Calculated properties

formula & space group & case & functional & remark & result \\
\hline
beta-Ga₂O₃ & C2/m & V(O) center, on the O site with 3 Ga neighbours at a mean 1.91 Å, net spin 1 μB at charge +1 and 0 μB at charge 0, in a metastable form at charge 0 & r²SCAN + one-dimensional multiphonon theory with HSE06 coupling & one charge is never the lowest (negative U); from an extrapolated curve; near or past the s-wave limit, so it only shows fast capture; such values missed their lab check badly, and real capture can be far faster & electron capture cross-section σn at 300 K via direct multiphonon emission, defect charge q = +1 before capture 2.6e-12 cm² \\
4H-SiC & P63mc & F on C's site next to a vacancy of Si, on the hexagonal site of Si and the quasi-cubic site of C, net spin 2 μB at charge +1 and 1 μB at charge 0, in a metastable form at charge 0 & HSE06 + one-dimensional multiphonon theory & the carrier changes its orbital on the way; from an extrapolated curve; other routes probably dominate; such values missed their lab check badly, and real capture can be far faster & electron capture cross-section σn at 300 K via direct multiphonon emission, defect charge q = +1 before capture 3.4e-19 cm²; electron capture cross-section σn at 150 K via direct multiphonon emission, defect charge q = +1 before capture 3.1e-19 cm²; electron capture cross-section σn at 450 K via direct multiphonon emission, defect charge q = +1 before capture 6.4e-19 cm²; electron trapping coefficient at 300 K via direct multiphonon emission, trap charge state +1 prior to capture 6.6e-12 cm³/s; Eσ for electron capture near 300 K, initial charge state q = +1 0.03 eV \\
monoclinic HfO2 & P21/c & C on O's site, on the O site with 4 Hf neighbours at a mean 2.20 Å, net spin 1 μB at charge +1 and 0 μB at charge 0, in a metastable form at charge +1 & HSE06 + one-dimensional multiphonon theory & one charge is never the lowest (negative U); the host also self-traps holes; such values missed their lab check badly, and real capture can be far faster & σp(T = 300 K) for direct multiphonon capture of a hole at a defect of charge 0 9.5e-23 cm²; σp(T = 150 K) for direct multiphonon capture of a hole at a defect of charge 0 8.6e-24 cm²; σp(T = 450 K) for direct multiphonon capture of a hole at a defect of charge 0 9.6e-22 cm²; direct multiphonon hole capture coefficient at 300 K for the defect in charge state 0 6.3e-16 cm³/s; thermal activation energy of σp near 300 K, hole capture by the defect in charge state 0 0.13 eV \\
diamond cubic Si & Fd3̄m & Sc(Si) center, net spin 1 μB at charge 0 and 0 μB at charge -1 & r²SCAN + one-dimensional multiphonon theory with HSE06 coupling & the carrier changes its orbital on the way; from an extrapolated curve; near or past the s-wave limit, so it only shows fast capture; such values missed their lab check badly, and real capture can be far faster & σp(T = 300 K) for direct multiphonon capture of a hole at a defect of charge -1 1.7e-13 cm² \\
wurtzite GaN & P63mc & Os on Ga's site, net spin 1 μB at charge +2 and 0 μB at charge +1 & HSE06 + one-dimensional multiphonon theory & from an extrapolated curve; other routes probably dominate; such values missed their lab check badly, and real capture can be far faster & σp(T = 300 K) for direct multiphonon capture of a hole at a defect of charge +1 6.3e-22 cm²; σp(T = 150 K) for direct multiphonon capture of a hole at a defect of charge +1 8.3e-23 cm²; σp(T = 450 K) for direct multiphonon capture of a hole at a defect of charge +1 2e-21 cm²; direct multiphonon hole capture coefficient at 300 K for the defect in charge state +1 6.3e-15 cm³/s; thermal activation energy of σp near 300 K, hole capture by the defect in charge state +1 0.08 eV \\
quartz (SiO₂) & P3₂21 & Bi(Si) center, net spin 1 μB at charge 0 and 0 μB at charge -1 & r²SCAN + one-dimensional multiphonon theory with HSE06 coupling & one vibration describes it poorly; other routes probably dominate; such values missed their lab check badly, and real capture can be far faster & σp(T = 300 K) for direct multiphonon capture of a hole at a defect of charge -1 1.1e-18 cm² \\
Ga1 In1 O4 Zn1 & P2/m & Se(O) center, with its cations ordered, on the O site with 1 Ga + 3 In neighbours at a mean 2.15 Å, net spin 1 μB at charge +3 and 0 μB at charge +2, in a metastable form at charge +2 & HSE06 + one-dimensional multiphonon theory & it has rearranged away from the named sites; one charge is never the lowest (negative U); an unsure charge correction; one vibration describes it poorly; from an extrapolated curve; other routes probably dominate; such values missed their lab check badly, and real capture can be far faster & electron capture cross-section σn at 300 K via direct multiphonon emission, defect charge q = +3 before capture 3.5e-15 cm²; electron capture cross-section σn at 150 K via direct multiphonon emission, defect charge q = +3 before capture 2.1e-15 cm²; electron capture cross-section σn at 450 K via direct multiphonon emission, defect charge q = +3 before capture 4.8e-15 cm²; electron trapping coefficient at 300 K via direct multiphonon emission, trap charge state +3 prior to capture 8.2e-08 cm³/s; Eσ for electron capture near 300 K, initial charge state q = +3 0.02 eV \\
β-Si₃N₄ & - & (Ge(Si)–V(N)) defect complex, on the N site with 3 Si neighbours at a mean 1.73 Å, net spin 1 μB at charge 0 and 0 μB at charge -1, in a metastable form at charge -1 & r²SCAN + one-dimensional multiphonon theory with HSE06 coupling & depends on where the coupling is taken; such values missed their lab check badly, and real capture can be far faster & electron capture cross-section σn at 300 K via direct multiphonon emission, defect charge q = 0 before capture 1.8e-20 cm² \\